First-principles data

Compound, System, Method, Remark, IAO atomic charge of carbon in the electronic ground state [e]
SiO₂/4H-SiC structure with polar interfaces, C atom (bonded to 1 C at 1.69 Å and 3 Si at 1.91 to 1.96 Å; bonded to the added C; 6.4 Å into the 4H-SiC from the interface at the Si face (0001) of 4H-SiC) at C on Si's site (charge 0; 5.8 Å into the 4H-SiC from the interface at the Si face (0001) of 4H-SiC) in a stack, hybrid DFT (HSE06), one small model of the interface, -0.78